Calculated properties

* WRu2 intermetallic [Fd-3m, #227]: rSCAN calculated band-gap energy 0.00 eV